According to BEEF-vdW, In4CuPt5 (No. 25) has an average volume per atom of 19.0 Å³ per atom.
According to r²SCAN, SnInCuGeAs4 (No. 82) has an average volume per atom of 24.9 Å³ per atom.
According to r²SCAN, Cr4BaO6 (No. 123) has a bulk modulus of 168 GPa.
At the r2SCAN+U+rVV10 level, ZrAlF7 (No. 14) (NM calculation) shows an enthalpy of formation of -3.98 eV/atom.